Ti₂Co₃Al [#123] by AM05 -> mean density of states in a window of roughly ±0.2 eV centred on EF 0.890 states/eV per atom, degree of spin polarisation around EF 20.57 %, largest on-site spin moment 0.793 μB
BaPdSi₃ [#107] by HISS+SOC -> cell volume per atom 20 Å³ per atom